{"compound": "reaction Ru(cymene)(tmm)* + O* → Ru(cymene)* + CH2C(CH2)CH2O* on Ru(0001)", "system": "cymene: p-cymene, tmm: trimethylenemethane", "method": "r2SCAN+rVV10//rev-vdW-DF2", "remark": "the same calculation in rev-vdW-DF2 missed its lab check; the path may rise further; only an estimate, as no saddle converged", "activation barrier from the separately adsorbed reactants [eV]": 1.28}